Calculated properties

## YAl₂Si₂ in #164, at 8 GPa
GGA-PBEsol results
remark: without LO-TO splitting
highest zone-center phonon: 425 cm-1

## CaCr₂PAs in #156, at 4 GPa
GGA-PBEsol results
density of states within about 0.2 eV of the Fermi level: 0.867 states/eV per atom
spin polarisation near the Fermi level: 1.22 %
largest spin moment on one atom: 2.481 μB

## AgNi2F7 in C2/c
PBE+U results
lattice constant a: 18.02 Å
lattice constant b: 4.979 Å
lattice constant c: 5.623 Å
β of the conventional cell: 93.10 °

## In₄C₂Ge in #160, at 8 GPa
rev-vdW-DF2 results
remark: doubtful: the average over energy may be far from the value at the Fermi level itself, and can even change the other way
density of states within about 0.2 eV of the Fermi level: 0.341 states/eV per atom

## Sr₃HfTiO₇ in #107, -2.4% biaxial strain in the (001) plane
r²SCAN results
computed band gap: 2.44 eV

## Mo₂S₂SeTe in #6
PBE+D3(BJ) results
lattice constant a: 5.621 Å
lattice constant b: 3.262 Å
lattice constant c: 12.86 Å
density: 6.518 g/cm³
mean distance to the nearest neighbour: 2.472 Å
β of the conventional cell: 90.53 °

## Ba₂SnTiO₆ in #123, -0.5% biaxial strain in the (110) plane
PET-OMat-S (machine-learned potential) results
volume: 13.8 Å³/atom

## MgZn₂O₃ in #8, +0.8% uniaxial strain along [100]
LDA results
electron effective mass: 0.21 m_e